Computed values

formula; symmetry; case; theory; result
CsMn4F12; R3; -; PBE; calculated lowest direct bandgap 0.45 eV
NbHfLuO6; C2/c; -; PBE; "mass per unit volume 7.99 g/cm^3; signed distance to the hull of all other phases (positive above) 104 meV per atom; cohesion energy 7.16 eV atom⁻¹"
GaTlRb2Te4; I-42m; -; r2SCAN; calculated lowest direct bandgap 1.02 eV
Tc2MnCaO6; R3; -; r2SCAN; "maximum on-site magnetic moment 4.12 μB; magnetization 0.51 T; E(lowest non-FM order) − E(FM) -194 meV per magnetic atom"
cubic MnSrO3; -; -; r2SCAN+U; "shear modulus 129 GPa; elastic modulus 314 GPa"
Sb; Imma; -; r2SCAN+rVV10; net spin moment 0.0 Bohr magnetons per atom
MgSrRb2P2; Ibam; -; r2SCAN+rVV10; "mass per unit volume 3.05 g/cm^3; signed distance to the hull of all other phases (positive above) 48 meV per atom; cohesion energy 2.89 eV atom⁻¹"
VLiH3; R-3c; -; r2SCAN; E_form -0.3 eV atom⁻¹
Cu2LuGdGe2; Pmn2_1; -; r2SCAN; "mass per unit volume 9.02 g/cm^3; signed distance to the hull of all other phases (positive above) 12 meV per atom; cohesion energy 4.68 eV atom⁻¹; electronic density of states at the Fermi level N(EF) 0.13 per eV per atom"
CaThF6; P-6m2; -; PBE0; cell volume per atom 13 Å^3/atom
FeBrCl; P2/m; -; r2SCAN+rVV10; calculated bandgap 0.3 eV
BeLi2S2; Ibam; -; r2SCAN+rVV10; cell volume per atom 15 Å^3/atom
GaCo2Nb2Sb; I-42d; -; r2SCAN; cell volume per atom 16 Å^3/atom
MnRb2O3; C2/c; double counting: following, kelvin: 600; PBEsol+DMFT at 600 K, paramagnetic; "energy gap from paramagnetic DMFT 2.1 eV; maximum persistent local moment μ_loc (one Cartesian component, paramagnetic DMFT) 3.0 μB; largest unscreened (instantaneous) local moment along one axis within DMFT 3.17 μB"
ZnMn2P2; P4_2/nmc; transition: Néel; r2SCAN fit to orders; "θCW (fit to energies of magnetic configurations) -2300 K; magnon bandwidth W from a fit to the energies of magnetic configurations 207 meV; spin-wave velocity (total-energy mapping) 58.8 km/s"
SnRhTa; P-62m; -; r2SCAN; cell volume per atom 17 Å^3/atom